With DFT (r2SCAN), we obtain for orthorhombic Zr2PdGa (Amm2) a stiffness coefficient c11 of 192 GPa, a stiffness coefficient c12 of 115 GPa, a stiffness coefficient c13 of 103 GPa, a stiffness coefficient c22 of 144 GPa, a stiffness coefficient c23 of 103 GPa and a stiffness coefficient c33 of 217 GPa. Calculations on trigonal CaAgCuF6 (P-31c) with DFT (r2SCAN) yield a stiffness coefficient c11 of 110 GPa, a stiffness coefficient c12 of 70.2 GPa, a stiffness coefficient c13 of 46.2 GPa, a stiffness coefficient c33 of 48.0 GPa, a stiffness coefficient c44 of 19.0 GPa and a stiffness coefficient c15 of 1.8 GPa.